First-principles data

reaction MoO2I2(g) + 2/9 (CH3)3CNH2(g) → Mo(s) + 8/9 CO2(g) + 1/9 N2(g) + 2/9 H2O(g) + 2 HI(g) by rev-vdW-DF2 (remark: this method missed its lab check, putting depositions too far uphill) => electronic reaction energy 1.95 eV, reaction free energy with each gas at 1 bar (200 °C) 0.49 eV, reaction free energy with each gas at 1 bar (300 °C) 0.24 eV, reaction free energy with each gas at 1 bar (400 °C) -0.01 eV
clean Rh(111), surface Rh atom (bonded to 9 Rh, and to Hf of the adsorbate; level with the adsorbate-free surface's top heavy atom) beside intact adsorbed HfCl4, coverage 1.01 per nm² by RPBE ΔSCF on r2SCAN+rVV10 geometries (remark: its lab check passed, but had no case like this) => core-level Rh 3d5/2 binding energy (from the Fermi level, calibrated to one measured line) 306.99 eV, core-level Rh 3d5/2 binding-energy shift (relative to the substrate's own line) -0.23 eV
(001)-oriented SrRuO₃/P4mm-PbTiO₃/SrRuO₃ heterostructure with SrO-terminated electrodes under short-circuit boundary conditions, 17 cation planes thick, ending in TiO2, cubic perovskite SrRuO3 strained to fit the film, abrupt single-domain model, with Sn in place of all the outermost cations at its top interface, polarized away from the top interface by r2SCAN+rVV10 (remark: not checked against measurements; sensitive to spin; carriers spilled into the film in r2SCAN+rVV10, so barriers and fields reflect a pinned band edge, not the interface) => out-of-plane electric field in the film (negative if it opposes the polarization) -4.6 MV/cm
gas-phase reaction TiH3 → TiH2 + H by PBE0-D3(BJ) => Ti-H distance to the leaving ligand in the reactant 1.731 Å, total Wiberg-Mayer bond order to the leaving ligand 0.86, relaxed force constant of the bond that breaks 162 N/m, Bader charge on the leaving ligand in the reactant -0.55 e, electronic dissociation energy to unrelaxed fragments 250 kJ/mol
reaction Ni(CH2CHCH2)(Cp)* → Ni(cyclo[CCHCHCHCH])(CH2CHCH2)* + H* on Al/Ni-terminated NiAl(110) by r2SCAN+rVV10//rev-vdW-DF2 (remark: this method puts whole depositions too far uphill) => reaction energy (each species adsorbed separately) -1.05 eV
gaseous ZrCl3(NCO), name: trichloro(isocyanato)zirconium by ωB97M-V without VV10//ωB97X-D3(BJ) => dipole moment 0.26 D
zinc-blende SiGe (F-43m), interstitial B, an ordered alloy, charge -1, Cs symmetry, local vibrational mode: the 3rd highest of 5 found about its light atoms by PBEsol at r2SCAN's lattice (remark: the defect has a further local mode, which wasn't calculated; may depend on the cell's size and k-points) => harmonic wavenumber 490 cm-1
niobium carbide (Fm3̄m), point defect Alᵢ by optB86b-vdW on r2SCAN geometries (remark: not checked against measurements) => solution energy (against bulk Al) 6.81 eV